[HSE06] single Sn atom adsorbed on a suspended 2H-WS2 monolayer (remark: such sites, shapes and spins missed their lab check): vertical height of Sn above the outermost atomic layer of the monolayer, charge state +1 = 2.21 Å, Bader (QTAIM) charge of the Sn atom, q = +1 = 0.78 e, μ_spin, net, at charge 0 = 2 Bohr magnetons, shortest Sn–S bond length, charge state 0 = 2.61 Å, vertical height of Sn above the outermost atomic layer of the monolayer, charge state 0 = 2.60 Å, Bader (QTAIM) charge of the Sn atom, q = 0 = 0.24 e